| compound | space group | method | mean atomic volume [Å3/atom] |
|---|---|---|---|
| MgIn₂CdCl₆ | R3, rhombohedral | HSE06 | 26 |